Computed values

Crystal; Symmetry; Functional; B_0 [GPa]; observed
ZnBe2N2; #164; r2SCAN; 212; -
barium indate (Ba2In2O5); #40; r2SCAN+U; 102; -
Cs10Si4Te3; #160; r2SCAN+rVV10; 11; -
K2CuVS4; #70; r2SCAN; 23; -
CdZnBe2Te4; I-4; r2SCAN+rVV10; 53; -
LuY2CuO6; Cmme; r2SCAN; 154; -
NiIrP; #129; r2SCAN; 237; -
Lu2SeS2; #71; r2SCAN+rVV10; 59; -
SrCa2Cd2As2Se2; #166; r2SCAN; 52; -
AgMgAsS3; P213; r2SCAN; 38; -
Zr4Si5Se3; #99; PBEsol; 118; -
Cu2HgSiS4; #31; r2SCAN; 79; -
ScZrFe4; #216; r2SCAN; 131; -
TiTa2N3; #189; PBEsol; 324; -
β-zirconium molybdate; -; r2SCAN; 96; ZrMo2O8 (α, P-31c): bulk modulus 17 GPa
K4FeSb3S8; #2; r2SCAN+rVV10; 19; -